[DFT-r2SCAN] Hf2Pd9Bi (P4/mmm), neutral Pd vacancy (site 4 of 4), 24-atom cell: average DOS within approximately ±0.4 eV of the Fermi level = 0.340 states/eV per atom
[DFT-PBEsol] Hf2Nb2C3 (P-1), neutral Hf self-interstitial, 35-atom simulation cell: average DOS within approximately ±0.4 eV of the Fermi level = 0.349 states/eV per atom
[WC] TiW2Mn (F-43m), Mo substituting for Mn, 1 in 8: average DOS within approximately ±0.4 eV of the Fermi level = 0.682 states/eV per atom
[rMS-RPBEl] Sc3CAs (Cmcm), neutral As monovacancy, 30-atom simulation cell: average DOS within approximately ±0.4 eV of the Fermi level = 0.758 states/eV per atom
[DFT-PBEsol] Co3ZnGa2 (P4/mmm): average DOS within approximately ±0.4 eV of the Fermi level = 0.616 states/eV per atom, G_VRH = 96.96 GPa, Hill-averaged Young's modulus = 249.8 GPa, C11 = 278.1 GPa, C12 = 157.7 GPa, C13 = 154.5 GPa
[WC] CaNi2In2 (I4/mmm), neutral antisite Ca on the In sublattice, 25-atom simulation cell: average DOS within approximately ±0.4 eV of the Fermi level = 0.629 states/eV per atom
[optB88-vdW] V2Pt3 (I4/mmm), substitutional Ir impurity at the Pt site (next to 8 Pt and 4 V), 1 of 15 replaced: average DOS within approximately ±0.4 eV of the Fermi level = 0.832 states/eV per atom
[DFT-r2SCAN] CaRh3Sn2 (P6mm), neutral Ca monovacancy, 36-atom simulation cell: average DOS within approximately ±0.4 eV of the Fermi level = 0.530 states/eV per atom
[DFT-HSE06] TaMoCo5Al (Amm2), neutral antisite Al on the Co sublattice (site 3 of 3), 32-atom simulation cell: average DOS within approximately ±0.4 eV of the Fermi level = 0.486 states/eV per atom
[DFT (LDA)] Mg5Zn (P4/mmm): average DOS within approximately ±0.4 eV of the Fermi level = 0.403 states/eV per atom
[DFT (LDA)] TaWV2S8 (P-6m2): average DOS within approximately ±0.4 eV of the Fermi level = 0.515 states/eV per atom, spin polarisation near the Fermi level = -5.42 %, highest spin magnetic moment among all atomic sites = 0.501 μB
[SOGGA] ruthenium (Ru) (R-3m): average DOS within approximately ±0.4 eV of the Fermi level = 0.883 states/eV per atom
[SG4] Y4Au3Zn (Pmm2), neutral antisite Y on the Au sublattice (site 2 of 3), 32-atom simulation cell: average DOS within approximately ±0.4 eV of the Fermi level = 0.912 states/eV per atom
[DFT-r2SCAN] Zr3PdNiCuAl3 (P-6), neutral Al monovacancy, 27-atom simulation cell: average DOS within approximately ±0.4 eV of the Fermi level = 0.642 states/eV per atom
[DFT-r2SCAN] Mo3PtSe2S2Te4 (Cm): average DOS within approximately ±0.4 eV of the Fermi level = 0.317 states/eV per atom, excess enthalpy over a mechanical mixture of R3m Mo3PtS4Te4 and R3m Mo3PtSe4Te4 = 5.515 meV per atom
[DFT-PBEsol] MnFe3B4 (Pmm2): average DOS within approximately ±0.4 eV of the Fermi level = 0.696 states/eV per atom, spin polarisation near the Fermi level = -35.71 %, highest spin magnetic moment among all atomic sites = 1.562 μB